{"formula": "In3B2PAs4(100) surface", "sg": "Imm2", "case": "3.8 Å thick film", "xc": "r2SCAN+SOC", "IP [eV]": 4.38}
{"formula": "Pd3Zn2O8", "sg": "C2/m", "case": "(110) surface, 10.0 Å film", "xc": "rMS-RPBEl", "IP [eV]": 6.15}
{"formula": "NiMgO3(0001) surface", "sg": "R-3", "case": "9.0 Å thick film", "xc": "HSE06", "IP [eV]": 9.05}
{"formula": "Mg2RaS3(010) surface", "sg": "Immm", "case": "10.4 Å thick film", "xc": "HLE16", "IP [eV]": 5.85}
{"formula": "AlAsSiS", "case": "nanosheet", "xc": "r2SCAN+D3(BJ)-ATM", "remark": "doubtful", "IP [eV]": 5.99}
{"formula": "Be2BaN2(101) surface", "sg": "I4/mcm", "case": "4.7 Å thick film", "xc": "TASK", "IP [eV]": 2.42}
{"formula": "WN2", "sg": "P6422", "case": "(10-11) surface, 11.9 Å film", "xc": "HISS", "IP [eV]": 5.43}
{"formula": "ZnCuAs(11-20) surface", "sg": "P6_3mc", "case": "4.1 Å thick film", "xc": "r2SCAN+SOC", "IP [eV]": 5.87}
{"formula": "BiLaO3(100) surface", "sg": "Pnma", "case": "12.9 Å thick film", "xc": "HSE06", "IP [eV]": 5.94}
{"formula": "Sc2Ga3AlN6", "sg": "Cmmm", "case": "(010) surface, 6.4 Å film", "xc": "r2SCAN+rVV10", "IP [eV]": 3.89}
{"formula": "Rb2YScS4", "sg": "P-3m1", "case": "(11-20) surface, 3.9 Å film", "xc": "HISS", "IP [eV]": 6.12}
{"formula": "ordered In0.2Al0.8P0.2Sb0.8(100) surface", "sg": "I-4", "case": "19.2 Å thick film", "xc": "r2SCAN+D3(BJ)", "IP [eV]": 5.20}
{"formula": "WLiRbO4(100) surface", "sg": "I-4", "case": "14.4 Å thick film", "xc": "r2SCAN+D3(BJ)", "IP [eV]": 7.27}
{"formula": "InSbO3", "sg": "R-3", "case": "nanosheet, 2 ML", "xc": "PBEsol+D3", "IP [eV]": 5.37}
{"formula": "CuAsSe2(100) surface", "sg": "Pna2_1", "case": "3.8 Å thick film", "xc": "HSE06", "IP [eV]": 5.80}
{"formula": "CrAsTe", "sg": "Pca21", "case": "(100) surface, 6.3 Å film", "xc": "r2SCAN", "IP [eV]": 5.26}
{"formula": "triclinic TlSbS2(100) surface", "case": "8.6 Å thick film", "xc": "PBEsol", "IP [eV]": 4.98}
{"formula": "Au4Si", "case": "slab cut parallel to the (110) plane, approx. thickness 8 Å, Cu instead of the outermost Au", "xc": "r2SCAN", "IP [eV]": 4.88}
{"formula": "BiSb2GaSe6", "sg": "Cm", "case": "sheet, 1 layer", "xc": "BEEF-vdW", "remark": "doubtful", "IP [eV]": 5.79}
{"formula": "LaAuO", "sg": "R-3m", "case": "(11-20) surface, 8.1 Å film", "xc": "SCAN+rVV10", "IP [eV]": 4.09}
{"formula": "TlCdBr3", "sg": "Pnma", "case": "(001) surface, 22.8 Å film", "xc": "PBEsol", "IP [eV]": 6.06}
{"formula": "Sn3K2Te5(100) surface", "sg": "C2/m", "case": "6.8 Å thick film", "xc": "r2SCAN", "IP [eV]": 3.75}
{"formula": "SnIn2Br2I2(001) surface", "sg": "C2/m", "case": "15.0 Å thick film", "xc": "r2SCAN", "IP [eV]": 4.92}
{"formula": "HfBa2Se4(100) surface", "sg": "I4/mmm", "case": "10.2 Å thick film", "xc": "HISS", "IP [eV]": 5.25}
{"formula": "ordered In0.6Al0.4P(010) surface", "sg": "Cm", "case": "4.0 Å thick film", "xc": "HSEsol", "IP [eV]": 6.16}
{"formula": "Ge2PtS2Te2", "case": "nanosheet", "xc": "HSE06", "IP [eV]": 6.25}
{"formula": "ordered Hf0.8Zr0.2SSe", "sg": "Cm", "case": "nanosheet, number of layers: 1", "xc": "r2SCAN+D3(BJ)", "remark": "doubtful", "IP [eV]": 6.10}
{"formula": "Cs3Rb3Bi2", "sg": "P3m1", "case": "(11-20) surface, 16.1 Å film", "xc": "r2SCAN", "IP [eV]": 2.20}
{"formula": "VMg4O5(001) surface", "sg": "I4/m", "case": "8.5 Å thick film", "xc": "rMS-RPBEl", "remark": "not the ground state", "IP [eV]": 1.50}
{"formula": "InScYN3(010) surface", "sg": "Pmmn", "case": "11.8 Å thick film", "xc": "LDA", "IP [eV]": 4.24}
{"formula": "TlAt", "sg": "Fm-3m", "case": "(001) surface, 10.5 Å film", "xc": "HLE17", "IP [eV]": 6.33}
{"formula": "Na3BiO4", "sg": "P2/c", "case": "(010) surface, 13.4 Å film", "xc": "PBEsol", "IP [eV]": 4.74}